MgBe3Cd2Se6 (magnesium beryllium cadmium selenide) (P1) was studied in PBEsol, where its mh* (harmonic average over directions) equals 0.391 m0 and its enthalpy of mixing ΔH_mix from the Cc end members Be2CdSe3 and Mg2CdSe3 equals 19.93 meV per atom.